Simulation summary

At the r²SCAN+rVV10 level, Er5Bi3 in Pnma shows an Er 5d orbital occupancy per atom of 2.2, an EF-referenced center of mass of the occupied Er 5d partial DOS of -1.97 eV, a Bi 6s orbital occupancy per atom of 1.6, an EF-referenced center of mass of the occupied Bi 6s partial DOS of -11.58 eV, a Bi 6p orbital occupancy per atom of 3.7 and an EF-referenced center of mass of the occupied Bi 6p partial DOS of -3.20 eV.
According to DFT (r2SCAN), La2Ir2Ga in Immm has a La 5d orbital occupancy per atom of 2.1, an EF-referenced center of mass of the occupied La 5d partial DOS of -2.65 eV, a La 4f orbital occupancy per atom of 0.2, an EF-referenced center of mass of the occupied La 4f partial DOS of -1.99 eV, an Ir 5d orbital occupancy per atom of 8.0 and an EF-referenced center of mass of the occupied Ir 5d partial DOS of -2.54 eV.
At the DFT (r2SCAN) level, La3Ir3Ga8 in Immm shows a La 5d orbital occupancy per atom of 2.2, an EF-referenced center of mass of the occupied La 5d partial DOS of -2.77 eV, a La 4f orbital occupancy per atom of 0.2, an EF-referenced center of mass of the occupied La 4f partial DOS of -1.82 eV, an Ir 5d orbital occupancy per atom of 8.0 and an EF-referenced center of mass of the occupied Ir 5d partial DOS of -2.73 eV.
At the DFT (r2SCAN) level, ScHfFe4 in F-43m shows a Sc 3d orbital occupancy per atom of 2.0, an EF-referenced center of mass of the occupied Sc 3d partial DOS of -1.84 eV, a Hf 5d orbital occupancy per atom of 3.2, an EF-referenced center of mass of the occupied Hf 5d partial DOS of -2.19 eV, a Fe 3d orbital occupancy per atom of 6.8 and an EF-referenced center of mass of the occupied Fe 3d partial DOS of -2.36 eV.